adsorbed SiH3(NiPr2) on rutile SnO2(110) after fluorination to 4.7 terminal plus 4.7 bridging F per nm², associative (non-dissociative) adsorption at 0.78 nm⁻² by RPBE-D3//r2SCAN+rVV10 (remark: not checked against measurements; the gap nearly closes, so it's sensitive to the cell and method; depends on the slab's thickness; at best metastable, as a reacted form is lower in r2SCAN+rVV10) => adsorption energy, defined as E(adsorbate/surface) − E(surface) − E(free adsorbate) -1.26 eV
ZrF4 on aluminum-terminated D0₂₃-structured ZrAl3(110) by r2SCAN+rVV10//rev-vdW-DF2 (remark: the same calculation in rev-vdW-DF2 missed its lab check) => energy of adsorption (negative = exothermic) -2.58 eV, ΔE_f (vs. Zr(s), HF(g), H2(g)) -9.19 eV
ZnEt2 adsorbed on InP(100)-(2×2), ending in P dimers with one H each, associative (non-dissociative) adsorption at 0.72 nm⁻² by r2SCAN+rVV10 (remark: not checked against measurements) => adsorption energy, defined as E(adsorbate/surface) − E(surface) − E(free adsorbate) -0.83 eV
Mo(CH2CHCHCH2)3 on CO/Mo(110) at a precoverage of 9.1 CO/nm², slab area 1.75 × 10⁻¹⁴ cm² per cell by rev-vdW-DF2 (remark: this method missed its lab check on clean surfaces; the program warned about an electronic state; includes a transfer of charge that depends on the cell, and is probably overstated) => energy of adsorption (negative = exothermic) -1.06 eV
CoCp2 adsorbed on chlorinated rutile TiO2(110), with 2.6 terminal Cl and 2.6 bridging Cl per nm², associative (non-dissociative) adsorption at 0.87 nm⁻² by r2SCAN+rVV10 (remark: not checked against measurements; a self-trapped state could be lower; the gap nearly closes, so it's sensitive to the cell and method; depends on the slab's thickness) => adsorption energy, defined as E(adsorbate/surface) − E(surface) − E(free adsorbate) -2.19 eV
HF on Rh(111) with 11.9 preadsorbed F atoms per nm², slab area 1.01 × 10⁻¹⁴ cm² per cell by rev-vdW-DF2 (remark: this method missed its lab check on clean surfaces; an adsorbed state may be short-lived) => energy of adsorption (negative = exothermic) -0.65 eV
WF6 adsorbed on bare rutile GeO2(110), coverage 0.93 per nm², intact by ωB97M-V//r2SCAN+rVV10 (remark: not checked against measurements; partly dissociated, with a bond stretched by over 18%; depends on the slab's thickness) => adsorption energy, defined as E(adsorbate/surface) − E(surface) − E(free adsorbate) -1.02 eV
HBr on clean Nb(110), associative (non-dissociative) adsorption at 0.81 nm⁻² by RPBE (remark: the same calculation in r2SCAN+rVV10 missed its lab check; at best metastable, as a reacted form is lower in r2SCAN+rVV10) => adsorption energy, defined as E(adsorbate/surface) − E(surface) − E(free adsorbate) -0.01 eV
SiH2Cl2* on Si-terminated NiSi2(111) precovered by CO* at 7.8 nm⁻², slab area 1.15 × 10⁻¹⁴ cm² per cell by r2SCAN+rVV10//rev-vdW-DF2 (remark: the same calculation in rev-vdW-DF2 missed its lab check on clean surfaces; the surface itself rearranges; the layer rearranges into a lower form than its reference; an adsorbed state may be short-lived; the layer has a lower arrangement that the search missed; the layer is metastable) => energy of adsorption (negative = exothermic) -0.46 eV, change in E_ads with respect to the pristine surface (positive = less strongly bound) -0.10 eV
HCOOH on the hydroxylated (111) surface of cubic bixbyite In2O3, 3.4 bridging OH nm⁻², associative (non-dissociative) adsorption at 0.56 nm⁻² by rev-vdW-DF2//r2SCAN+rVV10 (remark: not checked against measurements; at best metastable, as a reacted form is lower in r2SCAN+rVV10) => adsorption energy, defined as E(adsorbate/surface) − E(surface) − E(free adsorbate) -0.81 eV
PtF6 adsorbed on Si-terminated PtSi(011) (b < a < c) precovered with 2.5 H nm⁻², slab area 1.58 × 10⁻¹⁴ cm² per cell by rev-vdW-DF2 (remark: this method missed its lab check on clean surfaces; it may split as it lands) => energy of adsorption (negative = exothermic) -6.49 eV
W(CO)6 on the Si(100)-(2×1):F surface, one F on every dimer atom, associative (non-dissociative) adsorption at 0.85 nm⁻² by r2SCAN+rVV10 (remark: not checked against measurements) => adsorption energy, defined as E(adsorbate/surface) − E(surface) − E(free adsorbate) -0.64 eV
SiCl3CH3 adsorbed on Si/Ti-terminated C54-TiSi2(131) (axes a < b < c) by RPBE//rev-vdW-DF2 (remark: the same calculation in rev-vdW-DF2 missed its lab check) => energy of adsorption (negative = exothermic) 0.03 eV, formation energy w.r.t. CH4(g) + SiH4(g) + HCl(g) + H2(g) -1.93 eV
SiHMe3 adsorbed on bare monoclinic HfO2(001), associative (non-dissociative) adsorption at 0.95 nm⁻² by RPBE-D3//r2SCAN+rVV10 (remark: not checked against measurements; the surface is metastable, as it has a lower form; at best metastable, as a reacted form is lower in r2SCAN+rVV10) => adsorption energy, defined as E(adsorbate/surface) − E(surface) − E(free adsorbate) -0.81 eV
H2 on clean Al(111), associative (non-dissociative) adsorption at 0.91 nm⁻² by vdW-DF2 (remark: the same calculation in r2SCAN+rVV10 missed its lab check) => adsorption energy, defined as E(adsorbate/surface) − E(surface) − E(free adsorbate) -0.05 eV
SiH3Cl adsorbate on the Si-terminated (111) surface of CoSi2 precovered with 3.4 C₂H₅C₅H₄ per nm², slab area 1.49 × 10⁻¹⁴ cm² per cell by optB88-vdW//rev-vdW-DF2 (remark: the same calculation in rev-vdW-DF2 missed its lab check on clean surfaces; the layer has a lower arrangement that the search missed) => energy of adsorption (negative = exothermic) -0.45 eV